compound  symmetry  theory  remark  directional harmonic mean hole mass ⟨1/mh*⟩⁻¹ [m_e]
MnGeF₆  No. 2  DFT (PBEsol)  doubtful  3.740